Computed values

formula	space group	case	functional	result	expt.
orthorhombic B₇RuSc₃	Cmcm	-	DFT (r2SCAN)	shear modulus 186 GPa; Young's modulus 428 GPa	-
Ca3AlSb3	Pnma	-	hybrid DFT (HSE06)	theoretical band gap 0.8 eV	band gap = 0.65 eV
trirutile cobalt antimonate	-	-	r²SCAN+U, with HSE06's ε∞	static dielectric constant 10	-
tetragonal Mn₄Si₂Tb	P4₂/mnm	-	DFT (r2SCAN)	shear modulus 66 GPa; Young's modulus 156 GPa	-
(102)-oriented orthorhombic Cu₅Pt₇ surface	Pmm2	-	r²SCAN+rVV10	surface energy 2.1 J/m2	-
tetragonal AsPd₅Tl	P4/mmm	-	DFT (r2SCAN)	formation energy -0.4 eV/atom	-
hexagonal Al₃Sm₂Tc	P6₃/mmc	-	DFT (r2SCAN)	formation energy -0.5 eV/atom	-
Cr23C6-type Al₃B₆Co₂₀	-	-	DFT-PBEsol	mean spin polarisation of a current that phonons alone scatter 63 %; largest spin polarisation along any direction of a current that phonons alone scatter 63 %; size of the mean spin polarisation of a current that phonons alone scatter 63 %; phonon-limited resistivity at 300 K along the best direction 68.69 μΩ cm	-
cubic CoGa₆In₂	Fm3̄m	-	DFT (r2SCAN)	density 7.02 g/cm³; energy above competing phases 153 meV/atom; cohesive energy 2.87 eV/atom; states at Fermi level 0.28 per eV per atom	-
(110)-oriented cubic InNV₃ surface	Pm3̄m	-	DFT (r2SCAN)	work function 3.9 eV	-
InSb3S6	R3m	-	a photodiode's simulation (drift-diffusion, with HSE06's gap and carriers and r²SCAN+rVV10's spectrum)	photodiode bandwidth 3.27 GHz; bandwidth-efficiency product 2.19 GHz; saturation current density 2037.7 A/cm²; quantum efficiency at 980 nm 67 %	-
orthorhombic F₃HgNa	Pnma	-	rev-vdW-DF2	net magnetic moment 0.0 μB/atom	-
CaDy2S4	I-42d	-	hybrid DFT (HSE06)	static dielectric constant 21	-
rhombohedral AlCr₃Mg₂S₈	R3̄m	temperature: 300, mass of: Al, mass: 114.8	Boltzmann equation in the hybrid HSE06, with Al's mass set to 114.8	mean width of the phonons, as a share of their frequency, at 300 K by the Boltzmann equation in HSE06, with one element's mass changed 0.69 %; share of the lattice thermal conductivity that is tunnelling between modes at 300 K by the Boltzmann equation in HSE06, with one element's mass changed 1.90 %; share of the heat-carrying phonons' scattering that is by four-phonon collisions at 300 K by the Boltzmann equation in HSE06, with one element's mass changed 3.7 %; free path beyond which half of the heat is carried at 300 K by the Boltzmann equation in HSE06, with one element's mass changed 179.4 nm	-
YHf2N2	Immm	(103) surface	DFT (r2SCAN)	surface energy 1.4 J/m2	-
orthorhombic BaCuS₃Sc	Cmcm	temperature: 300	Boltzmann equation in the hybrid HSE06	mean lattice thermal conductivity at 300 K by the Boltzmann equation in HSE06 2.88 W/(m K); lattice thermal conductivity in its worst direction at 300 K by the Boltzmann equation in HSE06 2.14 W/(m K); ratio of the best direction's lattice thermal conductivity to the worst's at 300 K by the Boltzmann equation in HSE06 1.91; mean width of the phonons, as a share of their frequency, at 300 K by the Boltzmann equation in HSE06 2.35 %; share of the lattice thermal conductivity that is tunnelling between modes at 300 K by the Boltzmann equation in HSE06 6.14 %	-